Computed values

Formula  Space group  Case  Theory  Remark  Result
SnGe₃Te₄  #221  -  r²SCAN  -  energy of formation -0.04 eV per atom
CdLa₂VO₆  #148  -  PET-OMat-S (machine-learned potential)  -  lowest optical phonon at the zone centre (negative if imaginary) -79.97 cm⁻¹
zinc-blende GaSb  -  -  GGA-PBEsol  -  volume 28.4 Å³ per atom
HfZr2MoN4  P3m1  -  HSE  -  computed band gap 0.00 eV
B₄AlSb₃As₂  #44  +2.25% uniaxial strain along [001], other dimensions held  GGA-PBEsol  without LO-TO splitting  top optical phonon 607 cm⁻¹
GaAl₃N₃P  #38  at 5 GPa  HSE  -  volume 12.3 Å³ per atom
LiTaOsGe  #216  -  WC  -  bulk modulus 200 GPa
GaAl₃BSb₅  #160  -  DFT-LDA  doubtful: it includes the strain energy of another functional's geometry  energy of formation 0.04 eV per atom
TaRhAu₂  #123  -  r²SCAN+rVV10+SOC  -  density of states within about 0.2 eV of the Fermi level 1.054 states/eV per atom; mean Fermi velocity 2.726 10⁵ m/s
AlTe  #160  -  DFT-LDA  -  energy of formation -0.33 eV per atom
Zn2ScAl3O8  R-3m  -  HSE  -  computed band gap 5.46 eV
Al2CO  P-4m2  -  PBE0-1/3  -  computed smallest direct gap 3.666 eV